Calculated properties

1. MgY₂Ag (I4̄m2): r2SCAN meta-GGA crystallographic density D_x 4.984 g/cm3, mean nearest-neighbour (NN) spacing 3.075 Å, lattice constant a 7.600 Å, c 14.30 Å
2. ZrTiFe₂Ir₂Ga₂ (I222): r2SCAN meta-GGA crystallographic density D_x 11.43 g/cm3, mean nearest-neighbour (NN) spacing 2.603 Å, lattice constant a 5.972 Å, length of lattice vector b 6.160 Å, c 12.24 Å